{"formula": "orthorhombic LaPtGa₂Al", "sg": "Imm2", "xc": "PET-OMat-S (machine-learned potential)", "volume [Å³ per atom]": 20.4}